Calculated properties

- MgZr2N in R3m, neutral Mg vacancy, 28-atom cell: DFT (r2SCAN) electronic DOS in a window of about ±0.4 eV centered on the Fermi energy 0.637 states/eV per atom
- Nb$_{5}$Se$_{4}$ in #87, Re$_\text{Nb}$ defect (7-fold site), substitution level 1/15: DFT (r2SCAN) electronic DOS in a window of about ±0.4 eV centered on the Fermi energy 0.548 states/eV per atom